DFT results

Calculations on the (100) surface of Y2Au2Sn in P42/mnm (11.7 Å film) with HSE06 (remark: doubtful) yield an average DOS within approximately ±0.2 eV of the Fermi level of 0.495 states/eV per atom. Calculations on a (100)-oriented surface of Pd2CuAl in I4/mmm (12.0 Å film) with r²SCAN (remark: doubtful) yield an average DOS within approximately ±0.2 eV of the Fermi level of 0.304 states/eV per atom.